DFT results

crystal	symmetry	system	functional	remark	result
gas-phase dissociative electron attachment e⁻ + Mo(NtBu)2Cl → Mo(NtBu)2⁻ + Cl	-	-	ωB97M-V//ωB97X-D3(BJ)	not checked against measurements	thermodynamic energy threshold E_thr at 0 K 3.36 eV
reaction Co(CH2CHCH2)* → Co* + CH2CHCH2* on Co/Si-terminated CoSi(100) precovered with 8.5 SiCl per nm²	-	in-plane cell area 1.17 nm²	RPBE//rev-vdW-DF2	this method puts whole depositions too far uphill; the layer rearranges into a higher form than its reference, and a lower one may exist; the program warned about an electronic state; an adsorbed state may be short-lived; the search may have missed a lower arrangement of the layer	reaction energy with each species adsorbed separately -1.25 eV
W	Im-3m	Ag on W's site	optB86b-vdW on r²SCAN geometries	not checked against measurements	solution energy of Ag relative to bulk Ag 2.33 eV
COS on clean Co(0001)	-	undissociated, 1.19 molecules/nm²	r²SCAN+rVV10	at best metastable, as a reacted form is lower in r2SCAN+rVV10	deformation energy of the surface 0.07 eV; adsorbate distortion energy 0.02 eV; interaction energy between the deformed adsorbate and the deformed surface -0.60 eV; change in nonlocal dispersion energy on adsorption -0.26 eV; change in zero-point vibrational energy on adsorption 0.00 eV; highest-frequency harmonic mode of the adsorbate 2071 cm⁻¹
SiIOC(CH3)(CHC(CH3)(O))(ads) → SiOC(CH3)(CHC(CH3)(O))(ads) + I(ads) on NiSi(111) (Ni/Si-terminated)	-	-	rev-vdW-DF2	this method missed its lab check	activation energy from the adsorbed reactant 0.41 eV
amorphous Al2O3 surface with an OH density of 7.2 nm⁻²	-	reaction Mo(cht)(CO)3 → Mo(cht)(CO)2* + CO (Mo(cht)(CO)3 = tricarbonyl(cycloheptatriene)molybdenum) at a full inhibitor layer of bis(dimethylamino)dimethylsilane (bound by SiMe2(NMe2)2 + H* → SiC4H12N* + C2H7N; 1.8 per nm²), A = 1.11 nm² per cell	ωB97M-V//r²SCAN+rVV10	not checked against measurements; one patch of a glass that a learned potential made; the slab has a lower form	reaction energy including product desorption, relative to the separated reactants 1.24 eV
gas-phase ion-pair formation e⁻ + AuMe(CO) → Au(CO)⁺ + CH3⁻ + e⁻	-	-	r²SCAN-D4//ωB97X-D3(BJ)	not checked against measurements	thermodynamic energy threshold E_thr at 0 K 11.33 eV
Ta	Im-3m	in shear on (110) along [1-10], other stresses relaxed	r2SCAN	not checked against measurements; the functionals may not fail in the same way	engineering shear strain γ_m corresponding to the stress maximum 10.5 %
H interstitial near the amorphous HfO2/amorphous In3GaZn2O8 interface	-	on the a-HfO2 side, 0.1 Å from interface 2, bonds: 1 O at charge +1, 1 Hf and 1 In at charge -1	HISS	one site in one model; its depth differs with its charge; the same calculation in HSE06 missed its lab check	Hubbard U of the defect level, U_eff, with q = 0 as the middle charge state -4.25 eV
TiN	Fm-3m	free-standing 0.64 nm thick (100) film, 3 atomic layers, with 5.6 F atoms/nm² adsorbed in an ordered layer on the top face, 300 K, current along [001]	PBEsol on rescaled r²SCAN geometries	not checked against measurements	ballistic conductance per unit width for a Fermi level shift of -0.2 eV 7.10 G₀/nm; ballistic conductance per unit width for a Fermi level shift of -0.1 eV 6.90 G₀/nm; ballistic conductance per unit width for a Fermi level shift of +0.1 eV 6.96 G₀/nm; ballistic conductance per unit width for a Fermi level shift of +0.2 eV 7.70 G₀/nm
Rh(111) with 1.0×10¹⁴ O/cm² on its terrace	-	etch step *Rh + *O → RhO(g) (the Rh is an adatom, and takes O from the terrace), surface area of 0.99 nm² per cell	r²SCAN+rVV10	not checked against measurements; its electronic state is in doubt; r2SCAN+rVV10's magnetism here may be an artefact; the open-shell product is less sure	reaction energy with the separated products as the final state 4.58 eV; E_des(product) 4.38 eV
amorphous indium gallium zinc oxide with an atomic ratio of In:Ga:Zn = 10:1:1	-	In atom (bonded to 6 O; 3.15 Å from the defect) at interstitial H (charge +1; as a hydroxyl; nearest metals In at 2.5 Å, In at 2.7 Å, Zn at 2.7 Å, In at 2.9 Å and In at 3.1 Å)	r2SCAN	such values missed their lab check, which had only other elements; a learned potential made the glass; the sign means little, as η is near 1	C_Q(¹¹⁵In) -188 MHz; EFG asymmetry parameter η 0.90
a regular As-As bond near the interface of Al2O3 on As-terminated In0.5Ga0.5As(001)	-	1.2 Å into the In0.5Ga0.5As from interface 2, the lower As-terminated (001) face of In0.5Ga0.5As against Al2O3, total charge 0, reaction: As-As + H2 → As-H + H-As	r²SCAN+rVV10	one path at one site in one model; not checked against measurements	ΔE_rxn -0.06 eV
aqueous conversion of [Zr(C2O4)(H2O)6]²⁺ (dodecahedral, singlet, ligand bound by 2 carboxyl O) to [Zr(C2O4)(H2O)7]²⁺ (capped square antiprismatic, singlet, ligand bound by 2 carboxyl O)	-	balanced by liquid water; ligand, in any protonation state: oxalate	PBE0-D3(BJ)/SMD//B3LYP-D4 with no outer waters	not checked against measurements	change in standard Gibbs free energy at 25 °C 38.6 kJ/mol
adsorbed copper cluster of 2 atoms on single-layer WS2	-	lowest total energy among the structures sampled, no cluster-surface reaction	PBEsol	the same calculation in r2SCAN+rVV10 missed its lab check	E_b/n relative to isolated adatoms (positive = attractive) 0.44 eV; adatom detachment energy (one atom, final state an isolated adatom) 0.88 eV; formation energy per metal atom (reference: bulk metal) 2.12 eV; average binding energy per atom of the supported cluster, free-atom reference (positive = bound) 1.96 eV
Si_2O≡Si• defect near the interface of the Al-doped HfO2/SiO2/Si(001) stack	-	top interface SiO2/Si(001), no. 1, 0.6 Å on the Si side	HISS	one site in one model; the same calculation in HSE06 failed its lab check	+1/0 trap level above the silicon valence band edge 0.42 eV
[Ba(C3H2O4)(H2O)6] (solvent: water)	-	dodecahedral, singlet, ligand bound by 2 carboxyl O; ligand, in any protonation state: malonate	B3LYP-D4/C-PCM with 12 explicit outer waters	-	average bond distance between Ba and the carboxyl O of the ligand 2.793 Å; mean bond length ⟨Ba–O_w⟩ 2.865 Å; count of donated hydrogen bonds to outer-sphere water 10; number of hydrogen bonds accepted from outer-sphere water molecules 11
diamond cubic Si	Fd-3m	interstitial Fe, charge +1, spin 3/2, about C3v symmetry, nucleus: Si with 4 Si at 2.33 to 2.35 Å, 4.8 Å from the atom with the most spin	HSE06	-	atomic spin population (Voronoi partitioning) 0.018 electrons; local s-channel spin population (PAW-sphere projection) 0.002 electrons; p-projected spin magnetization within the atom's PAW sphere 0.010 electrons
Ge–Si oxidation by H2O2(aq) in SiGe modeled as the GeH(GeH3)(SiH3)-SiH3 cluster	-	3 additional explicit water molecules, 1 M etchant, stepwise oxidation	ωB97M-V/C-PCM//B3LYP-D4	this method missed its lab check; the change with temperature is unreliable; ωB97M-V's barriers for Ge and SiGe are far above those from measured etch rates	common logarithm of the transition-state theory (TST) rate per bond per second in 1 molar etchant at 80 °C -7.9
homogeneous gas reaction in which Rh(CH2CHCH2)3 and SiH(CH3)3 swap ligands to yield RhH(CH2CHCH2)2 and Si(CH2CHCH2)(CH3)3	-	-	transition-state theory with Eckart tunneling on PBE0-D3(BJ)//ωB97X-D3(BJ)	not checked against measurements	log10 of the high-pressure-limit rate constant (cm³ molecule⁻¹ s⁻¹) at 100 °C -33.0; log10 of the high-pressure-limit rate constant (cm³ molecule⁻¹ s⁻¹) at 200 °C -29.3; log10 of the high-pressure-limit rate constant (cm³ molecule⁻¹ s⁻¹) at 300 °C -26.9; log10 of the high-pressure-limit rate constant (cm³ molecule⁻¹ s⁻¹) at 400 °C -25.2
amorphous Ga-Zn-O with Ga:Zn = 5:1	-	Ga atom (neighbours O at 1.82, 1.88 and 1.90 Å; H at 1.55 Å; nearest metal Ga at 2.96 Å; 1.55 Å from the defect) at an O vacancy holding one H (charge 0; as H on metal; the missing O was bonded to 3 Ga; nearest metals Ga at 1.7 Å, Ga at 1.8 Å, Ga at 2.0 Å, Ga at 3.2 Å and Ga at 3.5 Å)	r2SCAN	not checked against measurements; a learned potential made the glass; this method's Ga and In couplings were 30 to 70% too small in two measured radicals; the isotropic part lacks core polarization; this form is never the stable one in HSE06	Fermi contact term of the ⁶⁹Ga nucleus 135 MHz; gallium-69 principal hyperfine value of least magnitude 117 MHz; principal value of A(⁶⁹Ga) with the second-largest magnitude 122 MHz; largest-magnitude ⁶⁹Ga A-tensor principal component 166 MHz
Ir(acac)3 + O → Ir(CH3C(O)CC(CH3)O)(acac)2 + OH (reactants and products adsorbed on Ir(111))	-	acac: acetylacetonate	RPBE//rev-vdW-DF2	this method puts whole depositions too far uphill	reaction energy with each species adsorbed separately 0.27 eV
MeSH adsorbed on bare Mo(110)	-	undissociated, 0.89 molecules/nm²	r²SCAN+rVV10	this method missed its lab check; at best metastable, as a reacted form is lower in r2SCAN+rVV10	E_ad (negative values indicate attraction to the surface) -1.80 eV
adlayer of C atoms on Mo/Si-terminated t-MoSi2(110)	-	in-plane cell area 1.25 nm²	r²SCAN+rVV10//rev-vdW-DF2	not checked against measurements; the surface itself rearranges; lies above a mixture of thinner and denser layers in rev-vdW-DF2	average formation energy per adsorbed species at 5.6 per square nanometre, relative to CH4 and H2 in the gas phase 2.35 eV